DFT results

BaAuAs (space group P6_3/mmc, No. 194) / PBEsol / VRH shear modulus G: 33.48 GPa / modulus of elasticity (Hill average): 84.62 GPa / c11: 128.8 GPa / c12: 49.00 GPa / c13: 33.48 GPa / c33: 74.00 GPa
InBPSb (space group R3m) / vdW-DF-C09 / incompressibility: 74 GPa
Al2Sn (space group Fm-3m) / r2SCAN / average v_F: 8.132 10⁵ m/s
ScAg2Al (space group Fm-3m, No. 225) / PBEsol / c44: 59.51 GPa / Voigt-Reuss-Hill Poisson ratio ν_VRH: 0.363